At the r²SCAN level, Cr3FeV4 [P4/mmm, No. 123] shows an average net Bader charge per V atom of 0.55 e, an average net Bader charge per Cr atom of -0.39 e and an average net Bader charge per Fe atom of -1.04 e.